First-principles data

At the r2SCAN level, CaPdPt2O6 [Cmmm] (at 600 K) shows a lattice thermal conductivity (a) of 18 W/(m K), a lattice thermal conductivity (b) of 14 W/(m K) and a lattice thermal conductivity (c) of 26 W/(m K). According to r2SCAN+U, γ-FeLiO₂ (temp. 300 K) has a lattice thermal conductivity (a) of 8.1 W/(m K), a lattice thermal conductivity (b) of 8.1 W/(m K) and a lattice thermal conductivity (c) of 6.6 W/(m K). At the r2SCAN+U level, VMn₂O₆ [P4₂/mnm, tetragonal] (temp. 300 K) shows a lattice thermal conductivity of 28 W/(m K), an isotopically pure lattice thermal conductivity of 28 W/(m K), a lattice thermal conductivity in 100 nm grains of 16 W/(m K), a lattice thermal diffusivity of 8.9 mm²/s, an isochoric heat capacity of 3.12 MJ/(m³ K) and a heat capacity weighted anharmonic linewidth percent of frequency of 0.95. At the r2SCAN level, TaN [P-62m, hexagonal] (temp. 600 K) (remark: metallic, and in good metals electrons carry most of the heat; by r2SCAN, their part is 64 W/(m K) at 300 K; the lattice part leaves out scattering by electrons, so may be too high) shows a lattice thermal conductivity (a) of 55 W/(m K), a lattice thermal conductivity (b) of 55 W/(m K) and a lattice thermal conductivity (c) of 110 W/(m K).